4H-SiC (P63mc), (10-10) surface, 5.4 Å film, hydrogen-capped; PBEsol+D3(BJ); electron affinity: 1.8 eV
Na₂LiGa₃S₃Se₃(101̄0) surface (P31m, no. 157), 5.6 Å film; PBE (remark: doubtful: the cells may differ in a second way, such as a distortion that only some of them made, so their differences needn't come from the stated change); electron affinity: 3.2 eV
Ga₂AlP₃, (010) slab, about 12 Å thick ({110} on the underlying cubic axes), with Sb for the outermost P; r2SCAN; electron affinity: 4.1 eV
Pb₃Bi₂Sb₄Te₁₂, two-dimensional crystal; PBE; electron affinity: 4.4 eV
Ag₂CO₃(001) surface (P2₁/m, no. 11), 5.0 Å film; PBE; electron affinity: 4.3 eV
ordered Cd₀.₅Hg₀.₅S₀.₅Se₀.₅(112̄0) surface (R3m, no. 160), 6.3 Å film; PBE; electron affinity: 4.1 eV
ZrSnS4 (Imma), (110) surface, 5.1 Å film; PBEsol; electron affinity: 4.8 eV
PbSb2O6-type SrSb₂O₆(112̄0) surface, 5.4 Å film; HSE06; electron affinity: 4.0 eV
ordered Hf₀.₅Ti₀.₅O₂(100) surface (Pmn2₁, no. 31), 3.9 Å film; PBEsol; electron affinity: 3.4 eV
WS₂, neutral W-on-S antisite defect (WS) in a sheet, 36-atom cell; PBE (remark: doubtful); electron affinity: 4.5 eV
KSbO₃(112̄0) surface (R3̄, no. 148), 5.5 Å film; PBE+D3(BJ); electron affinity: 3.6 eV
ordered Ba₀.₅Sr₀.₅F₂(112̄0) surface (R3̄m, no. 166), 6.4 Å film; PBEsol; electron affinity: 0.9 eV
cubic CdTe(110) surface, 11.7 Å film; revPBE; electron affinity: 3.9 eV; vs experiment: CdTe (cubic, F-43m): electron affinity 4.28 eV
Sr₂ScVO₆(100) surface (I4/m, no. 87), 11.1 Å film; LDA; electron affinity: 4.4 eV
delafossite YCuO₂(112̄0) surface (R3̄m, no. 166), 3.5 Å film; revPBE; electron affinity: 2.0 eV
Ag₂S(010) surface (Cmcm, no. 63), 14.8 Å film; HSE06@PBE; electron affinity: 4.1 eV; vs experiment: Ag2S (P21/c): electron affinity 3.66 eV
BN (P6̄m2, no. 187), two-dimensional crystal, 2 layers; r2SCAN+rVV10 (remark: doubtful); electron affinity: 1.1 eV; vs experiment: BN (cubic, F-43m): electron affinity -0.3 eV
SrCu₂O₃(100) surface (Cmmm, no. 65), 8.0 Å film; PBE; electron affinity: 4.2 eV
CuPt-ordered InAs₀.₅Sb₀.₅(112̄0) surface (R3m, no. 160), 8.8 Å film; LDA; electron affinity: 4.2 eV
ZrGeO₄(001) surface (I4₁/a, no. 88), 7.9 Å film; HSE06@PBE; electron affinity: 3.0 eV
zinc-blende Si₀.₅Ge₀.₅(110) surface, 5.9 Å film, hydrogen-capped; LDA; electron affinity: 3.4 eV
ordered SnS₀.₅Se₀.₅ (Amm2, no. 38), two-dimensional crystal, 1 layer; r2SCAN+rVV10 (remark: doubtful); electron affinity: 3.2 eV
In2Ga2AlAs5 (Cm), (010) surface, 8.2 Å film; PW91; electron affinity: 3.8 eV
chalcopyrite AgGaS2 (I-42d), (110) surface, 6.1 Å film; HSE06@PBE; electron affinity: 3.9 eV